Calculated properties

Within DFT (LDA), a two-dimensional (2D) nanosheet of CdI2-type PtSe₂ (1-layer slab) is found to have a VBM depth below vacuum of 5.9 eV.

AlSb(110) (space group F4̄3m) (slab thickness = 13.1 Å) was studied in LAK, where its VBM depth below vacuum equals 5.0 eV. In experiments on it, the ionisation energy is 5.22 eV (single crystal, (110) face, 2e+17 carriers per cm³, 300 K, p-type, photoemission threshold).

Within PBE0@PBE, polar orthorhombic ZrO₂(100) (slab thickness = 10.6 Å) is found to have a VBM depth below vacuum of 8.7 eV.

CuPt-ordered In₀.₅Al₀.₅P(112̄0) (slab thickness = 6.0 Å) was studied in DFT (PBE), where its VBM depth below vacuum equals 5.6 eV.